compound & space group & case & functional & result \\
\hline
monoclinic PbWS₂Se₂ & P2/m & on the lattice of SnWS2Se2 & r²SCAN+rVV10 & density of states N(E) averaged over approximately EF ± 0.2 eV 0.316 states/eV per atom \\
orthorhombic Mg₃NiSi₂O₈ & Pmc2₁ & - & GGA-PBEsol & cell volume per atom 10.2 Å³ per atom \\
orthorhombic Ti₂NbAl₅ & Pmm2 & - & LDA & density of states N(E) averaged over approximately EF ± 0.2 eV 0.505 states/eV per atom \\
tetragonal Pb₂AlTaO₆ & P4/mmm & - & GGA-PBE & calculated band gap Eg 1.53 eV \\
ScGa2AlO6 & R-3 & R-3 order with 0% unlike pairs & GGA-PBE & D_calc 4.988 g/cm^3; mean distance to the closest neighbouring atom 1.939 Å; a-axis lattice constant 5.078 Å; lattice parameter c 27.50 Å \\
monoclinic Al₃B₅N₈ & Cm & -2% uniaxial strain along [100] & GGA-PBEsol & cell volume per atom 7.4 Å³ per atom \\
w-BN & - & +1% biaxial strain in the (0001) plane & GGA-PBE & (0001) out-of-plane strain -0.106 % \\
NaMnAs & P4/nmm & +1.2% biaxial strain in the (110) plane & GGA-PBEsol & calculated minimum direct band gap 0.358 eV \\